Computed values

According to r²SCAN+rVV10, rutile TiO2 with 5 Ti replaced by Ge in a supercell of 8 formula units (one quasi-random cell, stress-free, space group Immm) (remark: not checked against measurements) has a share of O in the valence band edge of 0.99, a share of Ti in the conduction band edge of 0.85, a share of Ge in the conduction band edge of 0.08 and a share of O in the conduction band edge of 0.07. At the r²SCAN+rVV10 level, the 4-formula-unit SrTiO3 perovskite supercell with 1 Ba substituted for Sr ((001) film at -3% biaxial strain, space group Cmm2) (remark: not checked against measurements; for one orientation of the dopants) shows a share of O in the valence band edge of 0.98 and a share of Ti in the conduction band edge of 0.95. According to r²SCAN+rVV10, perovskite SrTiO3 with 1 Al for Ti and 1 interstitial H in 4 formula units (lowest arrangement found, stress-free, space group P1) (remark: not checked against measurements) has a share of O in the valence band edge of 0.97 and a share of Ti in the conduction band edge of 0.95. According to r²SCAN+rVV10, perovskite-type BaTiO3 (biaxially strained (001) film, ε = -2%, space group P4mm) (remark: not checked against measurements) has a share of O in the valence band edge of 0.99 and a share of Ti in the conduction band edge of 0.97. According to r²SCAN+rVV10, rutile TiO2 with 4 Al for Ti and 4 Sb for Ti in 8 formula units (lowest arrangement found, stress-free, space group P-421m) (remark: not checked against measurements) has a share of O in the valence band edge of 0.99, a share of O in the conduction band edge of 0.50, a share of Sb in the conduction band edge of 0.43 and a share of Al in the conduction band edge of 0.07. According to r²SCAN+rVV10, a (001)-oriented rock-salt MgO/CaO superlattice (fully relaxed P4/nmm cell, repeat of 2 + 2 cation layers) (remark: not checked against measurements) has a share of O in the valence band edge of 0.99 and a share of Ca in the conduction band edge of 0.97. At the r²SCAN+rVV10 level, TiO2:Al (rutile, 2 Al_Ti + 1 V_O in 8 f.u.) (lowest-energy arrangement considered, 0% biaxial epitaxial strain, (101) film, space group Cm, No. 8) (remark: not checked against measurements) shows a share of O in the valence band edge of 0.98, a share of Ti in the conduction band edge of 0.89 and a share of O in the conduction band edge of 0.09. According to r²SCAN+rVV10, a coherent, periodic (111) multilayer of perovskite-phase SrTiO3 and SrSnO3 (fully relaxed P21/c cell, repeat of 1 + 1 cation layers) (remark: not checked against measurements) has a share of O in the valence band edge of 0.97, a share of Ti in the conduction band edge of 0.68, a share of O in the conduction band edge of 0.17 and a share of Sn in the conduction band edge of 0.15. At the r²SCAN+rVV10 level, perovskite-type BaZrO3 ((001) film at +1% biaxial strain, space group Fmmm) (remark: not checked against measurements; its symmetry isn't settled) shows a share of O in the valence band edge of 0.99, a share of Zr in the conduction band edge of 0.89 and a share of Ba in the conduction band edge of 0.07. According to r²SCAN+rVV10, the Ruddlesden–Popper (RP) compound Ca4Sn3O10 (P21/c, stress-free) (remark: not checked against measurements; the Ruddlesden-Popper cell can't hold tilts that may lower it) has a share of O in the valence band edge of 0.93, a share of O in the conduction band edge of 0.50, a share of Sn in the conduction band edge of 0.38 and a share of Ca in the conduction band edge of 0.12. At the r²SCAN+rVV10 level, the 4-formula-unit SrTiO3 perovskite supercell with 1 Ba substituted for Sr ((110) film clamped to the lattice of SrRuO3, space group Pm) (remark: not checked against measurements; functionals give different space groups; for one orientation of the dopants) shows a share of O in the valence band edge of 0.99 and a share of Ti in the conduction band edge of 0.93. At the r²SCAN+rVV10 level, perovskite BaSnO3 ((111) film at +2% biaxial strain, space group R-3m) (remark: not checked against measurements; functionals give different space groups) shows a share of O in the valence band edge of 1, a share of Sn in the conduction band edge of 0.71 and a share of O in the conduction band edge of 0.29.